First-principles data

1. zincblende aluminum phosphide [F-43m]: PET-OMat-S+D3(BJ) (machine-learned potential) cell volume per atom 20.3 Å3/atom